Calculated properties

Q: What does DFT (PBEsol) give for CsLuScCAs (space group P4mm) (2 + 2 superlattice)?
A: The hole mass (harmonic mean over directions) is 0.730 m_e.

Task: estimate the DFT (PBEsol) result for InGaAl2O6 (space group Pm) (2 + 2 superlattice) (remark: doubtful).
Answer: hole mass (harmonic mean over directions) 4.579 m_e

Q: What does DFT (PBE) give for CdSnRb<sub>2</sub>I<sub>6</sub> (space group No. 83)?
A: The hole mass (harmonic mean over directions) is 0.318 m_e.

Q: What does DFT (PBE) give for InAlP2 (space group P-4m2)?
A: The hole mass (harmonic mean over directions) is 0.244 m_e.

Q: What does MS2 give for HfSiC<sub>2</sub> (space group No. 186)?
A: The hole mass (harmonic mean over directions) is 1.098 m_e.

Task: estimate the DFT (PBEsol) result for InAlN2 (space group Pmc21).
Answer: hole mass (harmonic mean over directions) 0.488 m_e

Task: estimate the WC result for BiYO<sub>2</sub>Cl<sub>2</sub> (space group No. 99) (superlattice with 1/1 periodicity) (remark: doubtful).
Answer: hole mass (harmonic mean over directions) 0.671 m_e